First-principles data

formula, case, method, remark, C44 [GPa], C55 [GPa], C66 [GPa]
polar orthorhombic (Pca21) Hf0.5Zr0.5O2 with Ti on 12.5% of the cation sites, "(111) film at +2% biaxial strain, one quasi-random Hf14Zr14Ti4O64 cell, single domain, axis 1 the long one and 3 along the polarization as counted from fluorite", LDA, not checked against measurements, 78, 59, 110
polar orthorhombic (Pca21) Hf0.5Zr0.5O2 with La on 3.12% of the cation sites and P on 3.12% of the cation sites, "stress-free, one quasi-random Hf15Zr15LaPO64 cell, single domain, axis 1 the long one and 3 along the polarization as counted from fluorite", PBEsol, not checked against measurements, 80, 74, 108
"Pca2_1 HfO2:(Y,Ce) with 6.25% Y and 3.12% Ce on the cation sublattice and 1.56% charge-compensating V_O on the O sublattice", "stress-free, one quasi-random Hf29Y2CeO63 cell, single domain, axis 1 the long one and 3 along the polarization as counted from fluorite", PBEsol, not checked against measurements, 82, 80, 113
polar orthorhombic (Pca21) HfO2 with Si on 6.25% of the cation sites and Sn on 6.25% of the cation sites, "stress-free, one quasi-random Hf28Si2Sn2O64 cell, single domain, axis 1 the long one and 3 along the polarization as counted from fluorite", PBEsol, not checked against measurements; the polar phase is strongly distorted, 72, 24, 77
Pca2₁ ZrO2 with Si on 3.12% and Sn on 3.12% of the cation sites, "stress-free, one quasi-random Zr30SiSnO64 cell, single domain, axis 1 the long one and 3 along the polarization as counted from fluorite", r2SCAN, not checked against measurements, 78, 56, 100